DFT results

Q: What does PBEsol ΔSCF on r2SCAN+rVV10 geometries give for a surface Co atom (bonded to 9 Co, and to Zn of the adsorbate; level with the adsorbate-free surface's top heavy atom; one of 3 alike) beside the adsorbed product of the step ZnEt2 → ZnEt* + Et* on clean (0001) surface of cobalt (coverage 1.19 × 10¹⁴ cm⁻²) (remark: its lab check passed, but had no case like this; the product may have lower forms; about the mean of a spin-split line)?
A: The Co 2p3/2 chemical shift referenced to the substrate's own Co 2p3/2 line is -0.13 eV.

Task: estimate the RPBE ΔSCF on r2SCAN+rVV10 geometries result for a surface Co atom (bonded to 7 Si, and to Nb of the adsorbate; 0.6 Å below the adsorbate-free surface's top heavy atom; one of 3 alike) beside reacted NbCl5 (split into Cl3Nb (on Co and Si) and 2 × Cl (on Si)) on CoSi2(111) (bare, Si-Co-Si termination) (coverage 0.91 × 10¹⁴ cm⁻²) (remark: its lab check passed, but had no case like this; other products may be lower).
Answer: Co 2p3/2 chemical shift referenced to the substrate's own Co 2p3/2 line -0.16 eV